Computed values

GGA-PBEsol predicts that Sm3YS4 (Pm-3m) has a Hubbard-I f-to-conduction-band excitation energy of 6.2 eV.